First-principles data

Formula & Symmetry & System & Method & Density of states within about 0.2 eV of the Fermi level [states/eV per atom] & Largest spin moment on one atom [μB] & Largest orbital moment on one atom, in size [μB] \\
\hline
tetragonal Cr$_{2}$FeGaN & P4/mmm, #123 & +2.4% biaxial strain in (001), no Poisson relaxation & PBEsol+SOC & 0.863 & 1.493 & 0.066 \\